DFT results

HSE06 run on β-N₄Si₃, pair made of a C atom occupying a Si lattice site and an O atom occupying a N lattice site (C_Si–O_N), charge 0, spin 1/2, on the N site with 3 Si at a mean 1.73 Å, about Cs symmetry, nucleus: Si with 4 N at 1.73 to 1.74 Å, 4.68 Å from the atom with the most spin, mean of 2 alike (remark: the isotropic part lacks core polarization) finished: ²⁹Si isotropic hyperfine coupling constant = -4.21 MHz, b(²⁹Si) (A∥ = a + 2b) = 0.12 MHz
transition-state theory on RPBE//r2SCAN+rVV10 run on clean Si₀.₅Ge₀.₅(001)-(2×1) strained to Si (−2.0%), reaction AsH3(g) → AsH2* + H* (dissociative adsorption) at the two atoms of one dimer (bare Si and bare Si), surface cell area 2.36 nm² (remark: r2SCAN+rVV10 missed its lab check on barriers; one random arrangement of the alloy) finished: log k (base 10, s⁻¹) referenced to the adsorbed state, T = 800 °C = 9.6, log k (base 10, s⁻¹) referenced to the adsorbed state, T = 1000 °C = 10.1
r2SCAN run on Cu atom dissolved interstitially in amorphous Al₃O₃N, lowest-energy site per supercell, averaged over supercells (remark: not checked against measurements; a learned potential made the glass; charge or spin leaves the guest in some cells) finished: charge-state transition level (+1/+2) referenced to the VBM = 0.69 eV
r2SCAN run on reduced-density amorphous InGaZnO₄ (ρ = 5.24 g cm⁻³), O atom (bonded to 2 In and 1 Ga; 3.28 Å from the defect) at interstitial H (charge +1; as a hydroxyl; nearest metals Zn at 2.4 Å, In at 2.6 Å, In at 2.9 Å, In at 3.1 Å and Ga at 3.2 Å) (remark: not checked against measurements; a learned potential made the glass; without the cell's charged background, about 0.2 eV higher per unit of positive charge; with the core hole its sign may differ) finished: O 1s binding energy shift in the initial-state approximation, relative to the O mean in the pristine film = 0.77 eV, initial-state ΔBE(O 1s) vs. the same atom without the defect = 0.20 eV
B2GP-PLYP-D3(BJ)//ωB97X-D3(BJ) run on gaseous Ni(PF3)3, name: tris(trifluorophosphine)nickel (remark: not checked against measurements; the double hybrid and the other functionals disagree) finished: IE_v = 10.19 eV, adiabatic ionization energy = 9.36 eV
scalar-relativistic Hartree-Fock run on an isolated pair of neutral V and Kr atoms, lowest electronic state found, head-on collision, by centre-of-mass energy (remark: not checked against measurements) finished: turning-point distance for a collision energy of 1 eV = 2.552 Å, turning-point distance for a collision energy of 3 eV = 2.090 Å, turning-point distance for a collision energy of 10 eV = 1.725 Å, turning-point distance for a collision energy of 30 eV = 1.403 Å, turning-point distance for a collision energy of 100 eV = 1.068 Å, turning-point distance for a collision energy of 300 eV = 0.812 Å
ωB97M-V//ωB97X-D3(BJ) run on SiH₃I → SiH₃ + I (gas phase) (remark: not checked against measurements) finished: bond strength (BDE, 0 K) = 3.11 eV
DD-RSH-CAM run on zinc blende SeZn (space group F-43m, #216), C in an interstitial position (Cᵢ) (remark: a lower state may be missing; this method missed its lab check) finished: charge-state transition level (+2/+3) referenced to the VBM = 0.32 eV, charge-state transition level (+2/+3) under the CBM = 2.76 eV, charge-state transition level (+1/+2) referenced to the VBM = 0.75 eV, charge-state transition level (+1/+2) under the CBM = 2.33 eV, charge-state transition level (0/+1) referenced to the VBM = 1.26 eV, charge-state transition level (0/+1) under the CBM = 1.82 eV
r2SCAN run on diffusion of gallium atoms along the Σ9 coincidence-site-lattice symmetric tilt boundary (221)[1-10] in fcc gold (remark: this method missed its lab check) finished: energy of substitutional Ga relative to the lowest-energy Ga configuration there = 0.00 eV, substitutional gallium–gold vacancy pair energy relative to the most stable gallium state there = 0.34 eV, interstitial or interstitialcy Ga defect energy, with the most stable Ga state there as zero = 0.14 eV
HISS run on baddeleyite-type HfO₂, Pd atom occupying a Hf lattice site (Pd_Hf), spin state with total moment 0 μB for defect charge 0 and 1 μB for defect charge -1 finished: generalized coordinate change ΔQ, charge states 0/-1 = 2.23 amu^½ Å, largest atom displacement on changing charge state, 0/-1 = 0.24 Å
harmonic transition-state theory on RPBE//rev-vdW-DF2 run on the reaction MoO2F* → MoO2* + F* on Mo(321) finished: log10 of the forward rate constant in s⁻¹ at 200 °C = 9.0, log10 of the forward rate constant in s⁻¹ at 300 °C = 9.6, log10 of the forward rate constant in s⁻¹ at 400 °C = 10.0, base-10 logarithm of the per-site reverse rate constant in s⁻¹ at 300 °C and unit coverages = 1.4
scalar-relativistic r2SCAN run on pair of neutral Ne and La atoms in vacuum, lowest potential curve found, separated-atom asymptote set to zero (remark: not checked against measurements; r2SCAN's free La atom has a configuration that isn't the lowest in CCSD(T)) finished: potential energy of interaction with the atoms 2.6 Å apart = 0.204 eV, potential energy of interaction with the atoms 2.8 Å apart = 0.108 eV, potential energy of interaction with the atoms 3 Å apart = 0.062 eV
r2SCAN + transition-state theory with a kT/h prefactor run on regular Hf-O bond near the interface of monoclinic HfO2(001) on amorphous SiO2, 0.3 Å into the monoclinic HfO2 from interface 1, total charge 0, reaction: Hf-O + HF → Hf-F + H-O (remark: one path at one site in one model; the bonds that change differ from those named; not checked against measurements) finished: log10 of the ZPE-corrected reverse rate constant in s⁻¹ at 125 °C = 10.0, log10 of the ZPE-corrected reverse rate constant in s⁻¹ at 400 °C = 11.4
scalar-relativistic Hartree-Fock run on pair of neutral Li and Pb atoms in vacuum, lowest state found, impact parameter b = 0, vs. Ecm (remark: not checked against measurements; lacks spin-orbit coupling, which matters here) finished: turning-point distance for a collision energy of 1 eV = 1.902 Å, turning-point distance for a collision energy of 3 eV = 1.711 Å, turning-point distance for a collision energy of 10 eV = 1.404 Å, turning-point distance for a collision energy of 30 eV = 1.096 Å, turning-point distance for a collision energy of 100 eV = 0.806 Å
r2SCAN run on rutile O₂Ti (space group P4₂/mnm, #136), Zn in an interstitial position (Znᵢ) finished: Bader charge on Zn for defect charge state q = +2 = 1.32 e
HSE06 + Boltzmann transport with a constant relaxation time run on SrHg2In2 (space group I4/mmm), r2SCAN structure (remark: the same calculation in r2SCAN missed its lab check on Hall coefficients for a constant mean free path; a component's sign depends on the scattering that is assumed) finished: ordinary RH (B ∥ a, B → 0, 295 K) = 2.55 ×10⁻¹⁰ m³/C, low-field ordinary Hall coefficient RH at 295 K for B ∥ c = -0.709 ×10⁻¹⁰ m³/C, direction-averaged ordinary low-field Hall coefficient RH at 295 K (negative for electrons) = 1.47 ×10⁻¹⁰ m³/C
HSE06 run on hexagonal La₂O₃, W atom occupying a La lattice site (W_La) (remark: a further charge may be stable) finished: highest stable charge q = 3 e, lowest stable net charge = -3 e
DD-r2SCAN run on monoclinic HfO₄Zr (space group Pc, #7), Zn atom occupying a Hf lattice site (Zn_Hf), atomically ordered alloy, global-minimum geometry for each charge state q (remark: a doubtful state; not checked against measurements) finished: charge-state transition level (-2/0) referenced to the VBM = 1.67 eV, pressure coefficient of ε(0/-2) − EV = -3 meV/GPa, shift per unit pressure of the (0/-2) trap depth measured from the conduction band edge, EC − ET = 17 meV/GPa
HSE06-D3(BJ)//r2SCAN+rVV10 run on clean silicon (001) 2×1 surface with SB steps of the rebonded type, reaction GeH2(g) → GeH2* (addition to dangling bonds; the Ge atom bridges the two sites) at the two atoms of the upper terrace's last dimer (bare Si and bare Si), surface cell area 4.73 nm² (remark: not checked against measurements; other bonds change too; the product isn't quite the equation's; the steps were kept buckled, though a level form with spins is lower in some methods) finished: energy change on going from the separated reactants to the product = -2.87 eV
LAK on r2SCAN geometries run on amorphous In-Ga oxide (In:Ga = 1:2), O atom (bonded to 3 Ga; 3.62 Å from the defect) at an O vacancy holding two H (charge +2; as one H on metal and a hydroxyl; the missing O was bonded to 4 Ga; nearest metals Ga at 1.8 Å, Ga at 2.0 Å, Ga at 2.2 Å, Ga at 2.2 Å and Ga at 3.3 Å) (remark: such values missed their lab check; a learned potential made the glass) finished: C_Q (e²qQ/h) of ¹⁷O = 5.78 MHz
PBEsol on r2SCAN+rVV10 geometries run on SrHfO₃ perovskite with 2 Y on Sr sites and 1 strontium vacancy per 8 f.u., Pm-symmetry configuration, lowest in energy of those found, stress σ = 0, pseudocubic directions with c ≥ b ≥ a (remark: not checked against measurements) finished: average a-axis dynamical effective charge of hafnium = 5.46 e, avg. Hf Born effective charge (BEC, bb component) = 5.61 e, average c-axis Born charge of hafnium = 5.69 e, average a-axis dynamical effective charge of oxygen = -2.65 e, avg. O Born effective charge (BEC, bb component) = -2.68 e, average c-axis Born charge of oxygen = -2.74 e
harmonic transition-state theory on r2SCAN+rVV10//rev-vdW-DF2 run on dissociation of adsorbed Al(CH₃)F into adsorbed Al(CH₃) and F on Rh(211) (remark: the same calculation in rev-vdW-DF2 missed its lab check on barriers; the slab's lower magnetic state isn't used) finished: log10 of the forward rate constant in s⁻¹ at 200 °C = 4.9, log10 of the forward rate constant in s⁻¹ at 300 °C = 6.3, log10 of the forward rate constant in s⁻¹ at 400 °C = 7.3, base-10 logarithm of the per-site reverse rate constant in s⁻¹ at 300 °C and unit coverages = 9.0
RPBE//rev-vdW-DF2 run on Al(iPr-amd)(C2H5) adsorbed on Al-terminated θ-CuAl2(001), iPr-amd: N,N'-diisopropylacetamidinate (remark: the same calculation in rev-vdW-DF2 missed its lab check) finished: ΔE_form (ref. Al(s), CH₄(g), NH₃(g), H₂(g)) = 9.70 eV
PBEsol run on 4-atom cobalt cluster on the (0001) surface of titanium, before reaction with the surface (remark: the same calculation in r2SCAN+rVV10 missed its lab check; includes a change of the slab's own moment; the program warned about an electronic state; the slab's magnetism may be an artefact; its magnetic state differs between methods) finished: energy of the heaped or upright form less the flat-lying form = 2.67 eV
r2SCAN run on amorphous mixed oxide of indium, gallium and zinc in the atomic proportions 4:1:1, O atom (bonded to 3 In and 1 Zn; 3.67 Å from the defect) at an O vacancy holding one H (charge +1; as H on metal; the missing O was bonded to 2 In, 1 Ga and 1 Zn; nearest metals In at 2.1 Å, Ga at 2.1 Å, In at 2.2 Å, Zn at 2.4 Å and Zn at 3.4 Å) (remark: not checked against measurements; a learned potential made the glass; without the cell's charged background, about 0.2 eV higher per unit of positive charge; with the core hole its sign may differ) finished: O 1s binding energy shift in the initial-state approximation, relative to the O mean in the pristine film = 0.07 eV, initial-state ΔBE(O 1s) vs. the same atom without the defect = 0.25 eV
RPBE on rescaled PBEsol geometries run on cubic NTi (space group Fm-3m, #225), (201) surface plane, stepped surface with (100) terraces, unreconstructed (remark: not checked against measurements) finished: WF = 2.82 eV [expt.: NTi (Fm-3m): work function = 4.7 eV]
CCSD(T)//PBE0-D3(BJ) run on the gas-phase reaction Sn(NMe2)4 + NH3 → Sn(NH2)(NMe2)3 + HNMe2 (remark: not checked against measurements; the barrier from the reactants' complex may be much higher) finished: one-step activation enthalpy at 298 K relative to the separated reactants = 39.0 kJ mol⁻¹
scalar-relativistic CCSD(T) run on pair of neutral Be and S atoms in vacuum, lowest state found, impact parameter b = 0, vs. Ecm (remark: not checked against measurements) finished: turning-point distance for a collision energy of 1000 eV = 0.2573 Å, turning-point distance for a collision energy of 3000 eV = 0.1374 Å
r2SCAN run on tetragonal Ge₃PdSr (space group I4mm, #107), relaxed using the r2SCAN functional finished: mean Fermi velocity vF = 8.67 ×10⁵ m/s
r2SCAN run on amorphous mixed oxide of indium, gallium and zinc in the atomic proportions 10:1:1, In atom (bonded to 5 O at 2.08 to 2.21 Å), non-defective cell, melt-quench realization 4 (remark: such values missed their lab check, which had only other elements; a learned potential made the glass; the sign means little, as η is near 1) finished: quadrupole coupling constant C_Q of ¹¹⁵In = -224 MHz, η (EFG) = 0.94
PBE0-D3(BJ)//ωB97X-D3(BJ) run on the gas-phase dissociative ionization e⁻ + IrCl → Ir + Cl⁺ + 2 e⁻ (remark: not checked against measurements) finished: thermochemical onset at 0 K = 16.46 eV
r2SCAN run on InP (space group F-43m), in shear on (110) along [001], other stresses relaxed finished: strain normal to the shear plane at 21% shear strain = 0.9 %, strain normal to the shear plane at 24.5% shear strain = 1.9 %, strain normal to the shear plane at 26.2% shear strain = 2.9 %, strain normal to the shear plane at 27.1% shear strain = 3.4 %, strain normal to the shear plane at 28% shear strain = 4.6 %